Ru (space group P63/mmc, no. 194), silicon impurity atom on the (0001) facet, unreconstructed, with the A step (close-packed, with a square microfacet), on the vicinal (01-19) surface with terraces 10.5 Å wide on average, between A and B steps in turn, one Si per 8.1 Å of step, with Si in place of a step-edge Ru atom | DFT (PBEsol) | Δz above the unrelaxed step-edge atoms -0.15 angstrom | signed horizontal distance from the ideal, unrelaxed step edge (downhill positive) -0.22 angstrom | shortest Si-Ru interatomic distance 2.49 angstrom
Cu (space group Fm-3m, no. 225), atomic hydrogen adsorbed on the (111) surface, unreconstructed, with the B step (close-packed, with a triangular microfacet), on the vicinal (332) surface with terraces 11.7 Å wide, one H per 7.6 Å of step, with H at the step, in an hcp hollow, bonded to 1 Cu of the step's edge and 2 Cu of the terrace | DFT (PBEsol) | Δz above the unrelaxed step-edge atoms 0.93 angstrom | signed horizontal distance from the ideal, unrelaxed step edge (downhill positive) -1.48 angstrom | shortest H-Cu interatomic distance 1.73 angstrom